- InGaZnO4 in a low-density amorphous state at 4.75 g/cm³, In atom (neighbours O at 2.07, 2.10, 2.11, 2.23, 2.41 and 2.54 Å; nearest metal In at 3.13 Å; 5.54 Å from the defect) at an O vacancy holding one H (charge 0; as H on metal; the missing O was bonded to 3 In; nearest metals In at 2.3 Å, In at 2.3 Å, In at 3.0 Å, Zn at 3.2 Å and Ga at 3.2 Å): LAK on r2SCAN geometries (remark: a learned potential made the glass; this form is never the stable one in HSE06) local s spin magnetization inside the PAW sphere 0.002 electrons, l = 1 projected spin population in the atom's PAW augmentation sphere -0.001 electrons, atomic d spin population ρd within the PAW radius 0.000 electrons